First-principles data

Formula & Symmetry & Case & Functional & Remark & Result \\
\hline
Ba2PtSe & P4/mmm & - & GGA-PBEsol & doubtful & static dielectric constant 20.1 \\
Mn2IrSn & F-43m & - & GGA-PBEsol & not the ground state; without LO-TO splitting & highest zone-center phonon 229 cm⁻¹ \\
Hf3TaC4 & P4/mmm & - & HSE & - & density of states within about 0.2 eV of the Fermi level 0.191 states/eV per atom \\
CdHgZn6Se8 & P3m1 & - & PET-MAD-S 1.6 (machine-learned potential) & - & formation energy -0.76 eV per atom \\
L12 CrPd3 & - & - & r²SCAN & not the ground state & density of states within about 0.2 eV of the Fermi level 1.338 states/eV per atom; mean Fermi velocity 2.584 10⁵ m/s; spin polarisation near the Fermi level 50.20 %; largest spin moment on one atom 3.443 μB \\
ordered Ga0.875Al0.125S & P3m1 & - & r²SCAN+D3(BJ) & - & electron effective mass 0.67 electron masses \\
LuTi2Ga4 & I4/mmm & - & r²SCAN+SOC & - & volume 17.1 Å³ per atom \\
gamma-trigermanium tetranitride & Fd-3m & +2% uniaxial strain along [001], other dimensions held & evGW0@PBEsol & - & calculated smallest direct gap 3.111 eV \\